[DFT (r2SCAN)] ZrCo2Al (P4/mmm), P4/mmm order with 67% unlike pairs: calculated band gap = 0.00 eV